Calculated properties

compound & space group & theory & K$_0$ [GPa] \\
\hline
PdAgZn2 & Fm-3m & MACE-MPA-0 (machine-learned potential) & 107 \\
rhombohedral Pd$_3$Ca$_2$Si & R-3m & GGA-PBEsol & 108 \\
triclinic Zn$_7$Mg$_5$Ge$_6$O$_{24}$ & P1 & rigid-ion Morse (force field) & 117 \\
orthorhombic Ti$_3$Ni$_4$Ge$_2$SnSi & Imm2 & SevenNet-l3i5 (machine-learned potential) & 157 \\
orthorhombic RhCoV$_5$Nb & Pmm2 & GGA-PBEsol & 226 \\
TiGe2 & P21/m & r²SCAN & 116 \\
ZrNb2Co4Ge4 & Immm & GGA-PBEsol & 202 \\
orthorhombic CuSr$_2$O$_3$ & Immm & GGA-PBEsol & 108 \\
orthorhombic PtNi$_5$Co$_{10}$ & Immm & MACE-MPA-0 (machine-learned potential) & 221 \\
tetragonal ordered FeNi$_6$Al$_{0.5}$Ga$_{0.5}$ & I4/mmm & MACE-MPA-0 (machine-learned potential) & 191 \\
triclinic CsFr$_3$H$_4$O$_4$ & P1 & GGA-PBEsol & 23 \\
tetragonal AgAu$_2$Nb & P4/mmm & PET-OMat-S (machine-learned potential) & 134 \\
hexagonal Nb$_6$TaC$_2$N$_5$ & P-6m2 & GGA-PBEsol & 324 \\
Zr2SiGeO8 & I-4m2 & SevenNet-0 (machine-learned potential) & 193 \\
trigonal NbTa$_2$CN$_2$ & P3m1 & GGA-PBEsol & 333 \\
hexagonal Cu$_2$Si & P-62m & GGA-PBEsol & 157 \\